Computed values

formula	system	method	remark	result
V_O + S near the interface of a-Al2O3 on a-InGa3Zn2O8	0.3 Å into the amorphous InGa3Zn2O8 from interface 1	TASK	one site in one model; the glass itself may hold the carrier; includes a wider rearrangement of the stack; an unsure charge correction; the same calculation in HSE06 missed its lab check	transition level above valence band of amorphous InGa3Zn2O8 (+4/0) 0.70 eV
an O vacancy with added N near the interface of amorphous HfO2 on amorphous InGa3Zn2O8	2.5 Å into the amorphous InGa3Zn2O8 from interface 1	r2SCAN meta-GGA	one site in one model; a metastable level in HSE06; the glass itself may hold the carrier; includes a wider rearrangement of the stack; its depth differs with its charge; the same calculation in HSE06 missed its lab check	transition level above valence band of amorphous InGa3Zn2O8 (+4/+3) 1.49 eV